Crystal; Symmetry; Method; Result
NbW2B6; No. 166; PET-MAD-S 1.6 (machine-learned potential); "shear modulus (Hill average) 136.7 GPa; Young's modulus (Hill average) 341.0 GPa; highest zone-centre vibration of the computed cell 878.8 cm⁻¹; Poisson's ratio (Hill average) 0.248; longitudinal speed of sound in a polycrystal 6.130 km/s; transverse speed of sound in a polycrystal 3.550 km/s"
Rb2LiBi; No. 63; PET-OMat-S (machine-learned potential); "shear modulus (Hill average) 4.97 GPa; Young's modulus (Hill average) 12.98 GPa; Poisson's ratio (Hill average) 0.306; longitudinal speed of sound in a polycrystal 2.174 km/s; transverse speed of sound in a polycrystal 1.149 km/s; elastic Debye temperature 109.4 K"
SrMg4S2O3; No. 8; GGA-PBEsol; "shear modulus (Hill average) 22.92 GPa; Young's modulus (Hill average) 62.05 GPa; highest zone-centre vibration of the computed cell 558.6 cm⁻¹; Poisson's ratio (Hill average) 0.354; longitudinal speed of sound in a polycrystal 5.709 km/s; transverse speed of sound in a polycrystal 2.716 km/s"
BaAgZnAl2; Imm2; PET-MAD-S 1.6 (machine-learned potential); "shear modulus (Hill average) 22.91 GPa; Young's modulus (Hill average) 59.11 GPa; Poisson's ratio (Hill average) 0.290; longitudinal speed of sound in a polycrystal 3.850 km/s; transverse speed of sound in a polycrystal 2.095 km/s; elastic Debye temperature 244.0 K"